Simulation summary

When the surface reaction CH2C(C)C(CH2)CH2_ads → CH2C(C)C(CH)CH2_ads + H_ads on single-crystal Ru(10-15) is calculated with r²SCAN+rVV10//rev-vdW-DF2 (remark: the same calculation in rev-vdW-DF2 missed its lab check), the reaction barrier measured from the adsorbed reactant is 0.84 eV.